| formula | system | functional | remark | result |
|---|---|---|---|---|
| Al(N(CH3)2)2(CH3) adsorbed on Al-terminated Al3Ta(110) | - | rev-vdW-DF2 | this method missed its lab check on binding energies | adsorption free energy in the harmonic approximation at 200 °C and 10 Pa -1.22 eV; adsorption free energy in the harmonic approximation at 300 °C and 10 Pa -0.88 eV; adsorption free energy in the harmonic approximation at 400 °C and 10 Pa -0.55 eV |
| H dopant at a symmetric tilt grain boundary in bcc Mo (Σ17, boundary plane (530), rotation axis [001]) | solute coverage 1.15 atoms/nm² | RPBE | the same calculation in r2SCAN missed its lab check | min. E_seg, E(most stable segregation site) − E(most stable site in bulk Mo) -0.78 eV |